Calculated properties

crystal & symmetry & system & functional & remark & result \\
\hline
Zr2Al2O7 (amorphous) & - & one He atom & r2SCAN on r2SCAN+rVV10 geometries & not checked against measurements; a learned potential made the glass & energy barrier for permeation from the gas phase to the highest saddle point on the most favourable path through the glass, median across 5 simulation cells 2.01 eV; energy barrier for diffusion along the easiest path through the glass (highest point minus lowest-energy site, median of 5 supercells) 1.66 eV \\
amorphous InGaZnO4 with a low mass density of 5.53 g cm⁻³ & - & O atom (bonded to 3 In and 1 Ga; 2.73 Å from the defect) at interstitial H (charge +1; as a hydroxyl; nearest metals In at 2.6 Å, In at 2.6 Å, Zn at 2.8 Å, Ga at 3.0 Å and Ga at 3.0 Å) & LAK on r2SCAN geometries & such values missed their lab check; a learned potential made the glass & electric quadrupole coupling constant C_Q of the O-17 nucleus -2.41 MHz \\
gas-phase reaction VH4 + H2O → VH3(OH) + H2 & - & - & CCSD(T)//PBE0-D3(BJ) & not checked against measurements; a large T1 diagnostic & enthalpy change of the reaction at 298 K -183.2 kJ mol⁻¹ \\
(0001) surface of α-quartz (SiO2) with 9.7 geminal silanol groups per nm² & - & O atom (bonded to O and Si of the surface) of adsorbed atomic O, coverage 0.70 per nm² & r2SCAN+rVV10 & at best metastable, as a reacted form is lower; a bond of the surface opens & d(O–O) to the surface 1.49 Å; length of the O-Si bond to the substrate 1.67 Å; height relative to the topmost heavy atom of the surface before adsorption -0.8 Å \\
non-crystalline Ga-Zn oxide of metal composition Ga:Zn = 1:5 & - & O atom (bonded to 4 Zn at 1.93 to 2.02 Å) (the lower in coupling of 2 such), defect-free, quenched sample 2 & LAK on r2SCAN geometries & such values missed their lab check; a learned potential made the glass; the sign means little, as η is near 1 & electric quadrupole coupling constant C_Q of the O-17 nucleus -1.74 MHz \\
Heusler Pd2ZrAl & Fm-3m & - & r2SCAN (VASP) & not checked against measurements; the lattice has imaginary phonons at 295 K in one or more functionals & Sharvin conductance per unit area through the (001) plane 0.600 ×10¹⁵ S/m²; Sharvin conductance per unit area through the (110) plane 0.672 ×10¹⁵ S/m²; Sharvin conductance per unit area through the (111) plane 0.715 ×10¹⁵ S/m²; mean ballistic G/A, averaged over all planes 0.670 ×10¹⁵ S/m² \\
slab model of the tetragonal ZrO2 (112) surface (P42/nmc, free-standing, 4 cation layers) & - & indexed on a 3.6 × 3.6 × 5.2 Å cell, bare & r2SCAN+rVV10 & not checked against measurements; the film left that phase as it relaxed, and what it became depends on the search & effective coordination number (ECoN) of cation layer 1, counted from the surface (average of the two surfaces) 5.5; effective coordination number (ECoN) of cation layer 2, counted from the surface (average of the two surfaces) 6.4 \\
interstitial B at the coincidence interface of NiAl(110) with bcc Ta(110) & - & most stable interstitial site, one solute atom per 0.70 nm², matched at 2:3 surface cells, rotated by 0°, Ta strained by 0.1% and 0.1% & DFT-r2SCAN & not checked against measurements; an idealized interface, with no sites tried inside the Ta & energy change on segregation from an interstitial site in bulk NiAl (negative if energetically favourable) -4.14 eV \\
isolated F⁰–W⁰ atom pair & - & lowest electronic state found, classical scattering by the repulsive part of the potential, by centre-of-mass energy & scalar-relativistic ωB97M-V & not checked against measurements & cross section for momentum transfer at an energy of 100 eV 2.91 Å²; cross section for momentum transfer at an energy of 300 eV 1.82 Å²; cross section for momentum transfer at an energy of 1000 eV 0.972 Å²; cross section for momentum transfer at an energy of 3000 eV 0.480 Å² \\
non-crystalline In–Ga–Zn oxide with [In]:[Ga]:[Zn] = 3:1:2 & - & O atom (bonded to 1 In, 1 Ga and 2 Zn; 2.99 Å from the defect) at interstitial H (charge +1; as a hydroxyl; nearest metals Zn at 2.3 Å, Ga at 2.4 Å, Zn at 2.7 Å, In at 2.8 Å and Ga at 2.9 Å) & DFT-r2SCAN & not checked against measurements; a learned potential made the glass; without the cell's charged background, about 0.2 eV higher per unit of positive charge; with the core hole its sign may differ & O 1s BE shift (initial state only) vs. mean O BE of the defect-free film 0.31 eV; O 1s binding energy shift without final-state effects, relative to the same atom in the absence of the defect 0.06 eV \\
N on O's site in amorphous In-Zn oxide (In:Zn = 5:1) & - & at an O site originally bonded to Zn at 1.87 Å, Zn at 1.91 Å, In at 2.03 Å & HSE06 (relaxed in HSE06) & a learned potential made the glass; not checked against measurements, and a related check on crystals missed; one site in one model & incorporation energy of ½N2 into the O vacancy (initial charge 0, final charge -1, Fermi energy at the CBM, negative if exothermic) 1.71 eV; incorporation energy of ½N2 into the O vacancy (initial charge +2, final charge -1, Fermi energy at the CBM, negative if exothermic) 2.02 eV \\
scission of the Si-N bond of Si(NHSiH3)F2-NHSiH3 (a Si3N4 model cluster) by HF2⁻ in aqueous solution & - & 3 further explicit waters, etchant at 1 mol/L, associative path & r2SCAN-D4/SMD//B3LYP-D4 & this method missed its lab check; the change with temperature is unreliable; ωB97M-V's Si-N barriers are far below those from measured etch rates & log10 of the pseudo-first-order Eyring rate constant per bond in s⁻¹ at 80 °C and 1 mol/L etchant 7.6 \\